Calculated properties

G0W0@ωB97X-D3(BJ)//ωB97X-D3(BJ) gives gaseous dmamp (name: 1-dimethylamino-2-methyl-2-propoxyl radical) (remark: not checked against measurements) a BE of occupied level 1 (levels counted from the highest, degeneracies grouped) of 8.2 eV, a BE of occupied level 2 (levels counted from the highest, degeneracies grouped) of 8.4 eV, a BE of occupied level 3 (levels counted from the highest, degeneracies grouped) of 9.3 eV, a BE of occupied level 4 (levels counted from the highest, degeneracies grouped) of 9.9 eV, a BE of occupied level 5 (levels counted from the highest, degeneracies grouped) of 11.0 eV and a BE of occupied level 6 (levels counted from the highest, degeneracies grouped) of 12.3 eV.

DD-r²SCAN gives a H_i-S_N pair in GaN (M_tot = 1 μ_B at q = +1, M_tot = 0 μ_B at q = 0, metastable state at q = +1) (remark: one charge is never the lowest (negative U); the pair isn't bound at some charges; such values missed their lab check) an E_em for electron capture at q = +1 (vertical, if radiative) of 1.05 eV, a vertical electron photoionization energy of the defect in charge state 0 of 3.01 eV, a vertical emission energy for radiative hole capture at charge state 0 of 0.68 eV and a vertical optical ionization energy, hole to the valence band, initial charge state +1 of 2.64 eV.

r²SCAN+rVV10 predicts that wurtzite AlN with 8.33% Zn and 8.33% Zr on the cation sublattice ((0001) film, in-plane biaxial strain -3%, a single quasi-random Al40Zn4Zr4N48 configuration, best (lowest) unconstrained path found for reversing P in 48 f.u.) has a volume per cation at the transition state of 21.38 Å^3, a c/a ratio in the transition-state geometry of 1.707 and a calculated band-gap energy (at the transition state) of 2.4 eV.

RPBE ΔSCF on r²SCAN+rVV10 geometries predicts that a surface Al atom (bonded to 6 Al, and to Pt of the adsorbate; 0.7 Å above the adsorbate-free surface's top heavy atom) beside the adsorbed product of the step Pt(MeCp)Me3 → Pt(MeCp)Me2* + Me* on pristine aluminum (111) substrate (surface coverage 0.91 nm⁻²) (remark: its lab check passed, but had no case like this; the product may have lower forms) has an Al 2p3/2 core-level binding energy relative to E_F (calibrated against one experimental peak) of 72.74 eV and a ΔBE(Al 2p3/2) vs. the substrate peak of 0.09 eV.

rev-vdW-DF2//r²SCAN+rVV10 predicts that the etch reaction CuCl2(s) + PEt3(g) → CuCl2(PEt3)(g) of CuCl2 in its bulk form (space group C2/m) (remark: only r2SCAN+rVV10 has a lab check's verdict) has an overall ΔE per removed atom of -0.26 eV.

binary-encounter-Bethe (BEB) theory on G0W0 levels//ωB97X-D3(BJ) gives gaseous F3NO (name: trifluoramine oxide) (remark: not checked against measurements) a peak position of the electron-impact ionization cross section of 118 eV.

DD-RSH-CAM gives Pd on Ga's site in zinc-blende GaP (space group F-43m) a minimum Pd–P interatomic distance in charge state +1 of 2.29 angstrom, an off-centre displacement of the Pd atom at charge +1 of 0.23 angstrom, a minimum Pd–P interatomic distance in charge state 0 of 2.33 angstrom, an off-centre displacement of the Pd atom at charge 0 of 0.12 angstrom, a minimum Pd–P interatomic distance in charge state -1 of 2.32 angstrom and an off-centre displacement of the Pd atom at charge -1 of 0.16 angstrom.

r²SCAN + T-matrix and Boltzmann transport predicts that Ru on C's site in C (space group Fd-3m) (charge +1, 1 unpaired electron, no free-carrier scattering, 1e20 defects/cm³) (remark: this method missed its lab check on dopants that give free carriers; leaves out scattering by the defect's spin or reorientation; rough, as its electronic state depends on the k-points; sensitive to a small gap between the defect's levels) has a lattice thermal conductivity κ_L at 300 K for a boundary mean free path of 20 nm of 61.8 W m-1 K-1, a lattice thermal conductivity κ_L at 300 K for a boundary mean free path of 100 nm of 163 W m-1 K-1 and a lattice thermal conductivity κ_L at 300 K for a boundary mean free path of 1000 nm of 296 W m-1 K-1.

ωB97M-V/SMD//B3LYP-D4 gives the aqueous oxidation of the Si-Si bond of Si(OH)3-SiH2CH3 (a cluster model of carbon-doped silicon) by peracetic acid (multistep oxidation in 1 M etchant with 3 extra explicit solvent waters) (remark: this method missed its lab check; in ωB97M-V/SMD it lies below a neighboring minimum, so is no barrier from that side) a relative free energy of the second transition structure (H transfer) at 25 °C, with the sum of the isolated reactants set to zero of 57.4 kJ mol⁻¹.

r²SCAN+rVV10 on rev-vdW-DF2 geometries gives an ordered monolayer of the amine C10H6F17N (R-NH2 → RNH2*, R = 1H,1H,2H,2H-perfluorodecyl) on pristine (0001) facet of Ru (surface density 3.17 molecules per nm², 2 in each cell) (remark: not checked against measurements) a reaction energy per molecule relative to the uncoated surface and gas-phase molecules (negative = favorable) of -2.11 eV and a WF of the uncoated surface of 5.18 eV.

HSE06 predicts that interstitial H near the interface of Al2O3 on cation-terminated In0.5Ga0.5As(001) (7.3 Å into the In0.5Ga0.5As from interface 1, the upper cation-terminated (001) face of In0.5Ga0.5As against Al2O3, bonded to 1 As at charge +1, bonded to 1 Ga at charge -1) (remark: one site in one model; one charge is only metastable; this method missed its lab check) has a trap energy E_T − E_V for the +1/0 transition, with respect to the In0.5Ga0.5As valence band of 1.07 eV, an E_C − E_t (+1/0, In0.5Ga0.5As) of -0.55 eV, a +1/0 CTL referenced to the VBM of amorphous Al2O3 of 3.48 eV, a conduction band minimum of amorphous Al2O3 minus the (+1/0) charge transition level of 1.96 eV, a trap energy E_T − E_V for the +1/-1 transition, with respect to the In0.5Ga0.5As valence band of 0.76 eV and an E_C − E_t (+1/-1, In0.5Ga0.5As) of -0.24 eV.

LAK on r²SCAN geometries gives an O atom (bonded to 1 In and 2 Ga at 1.85 to 2.19 Å) in amorphous indium gallium zinc oxide with an atomic ratio of In:Ga:Zn = 2:3:1 (quenched structure 3, no defects) (remark: such values missed their lab check; a learned potential made the glass) a C_Q(¹⁷O) of 5.37 MHz.

PBE0-D3(BJ)//ωB97X-D3(BJ) predicts that the homogeneous gas reaction RuOF4 + N2H4 → Ru(NH2NH)(OH)F4 (addition route) (remark: not checked against measurements; spin-contaminated) has a ΔH‡ (298 K, singlet path, vs. separated reactants) of 3.9 kJ mol⁻¹.

rev-vdW-DF2 gives C2H5 adsorbed on Al-terminated D023-ZrAl3(110) a net atoms-in-molecules (AIM) charge of the adsorbate of -0.71 e, a Δφ on adsorption at 1.47 nm² per adsorbate of 0.05 eV and a top harmonic vibrational frequency of the adsorbed species of 2973 cm^-1.

optB86b-vdW predicts that a bilayer of MoSiGeN4 (N-Si-N-Mo-N-Ge-N from the bottom) sliding from AbBcBbA BcCaCcB to AbBcBbA CaAbAaC stacking (sites lettered from the bottom, anions in capitals) (remark: not checked against measurements) has a lattice parameter fixed to that of the isolated monolayer of 2.953 angstrom, a shift in the vacuum electrostatic potential step, Δ(V_above − V_below) of -247.9 mV, a half the magnitude of the change in 2D out-of-plane polarization on switching of 1.097 pC/m and a peak interlayer shear stress (out of AbBcBbA CaAbAaC stacking) of 595 MPa.

r²SCAN + T-matrix and Boltzmann transport gives Au_Ga in ZnInGaO4 (space group R3m) (ordered structure, neutral defects at 1 × 10²⁰ cm⁻³, 300 K, RTA) (remark: this method missed its lab check; the real, disordered material conducts heat much less well) a mean free path below which phonons carry 50% of the heat of 210 nm.